SnBiAs3S7 in Cm / PET-MAD-S 1.6 (machine-learned potential) (remark: doubtful: the cell and its end members may not have kept one structure) / energy of mixing from SnBi4S7 and SnAs4S7 in the Cm structure: 17.66 meV/atom